First-principles data

TiAl$_2$ (010) [Cmmm], slab thickness = 12.1 Å | GGA-PBEsol (remark: doubtful: it includes the strain energy of another functional's geometry) | specific surface energy: 1.76 J/m2
Mg$_3$STe$_2$ (11-20) [P3m1], slab thickness = 6.5 Å | r²SCAN (remark: doubtful: it includes the strain energy of another functional's geometry) | specific surface energy: 0.40 J/m2
L10 PdPt (101) [P4/mmm], slab thickness = 6.7 Å | DFT-LDA (remark: doubtful: it includes the strain energy of another functional's geometry) | specific surface energy: 2.19 J/m2
CdZn2S2Se [I-4m2], (100) surface, 7.9 Å film | PBEsol+D3(BJ) (remark: doubtful: it includes the strain energy of another functional's geometry) | specific surface energy: 0.67 J/m2
anti-CdI2-type Ti$_2$O (10-10), slab thickness = 15.3 Å | GGA-PBEsol | specific surface energy: 2.89 J/m2
HfPdSi [Pnma], (010) surface, 5.8 Å film | MACE-MPA-0 (machine-learned potential) | specific surface energy: 2.08 J/m2
In$_4$AlN$_2$Sb$_3$ (11-20) [R3m], slab thickness = 4.1 Å | GGA-PBEsol (remark: doubtful: it includes the strain energy of another functional's geometry) | specific surface energy: 0.22 J/m2
TaTi$_2$C$_3$ (010) [Immm], slab thickness = 8.8 Å | PET-MAD-S 1.6 (machine-learned potential) | specific surface energy: 1.90 J/m2